Computed values

Na2W2Re2O13 [I4/mmm]; r2SCAN; ΔHf: -2.0 eV/atom
Al4BAs5 [I-4]; HSEsol; ΔHf: -0.4 eV/atom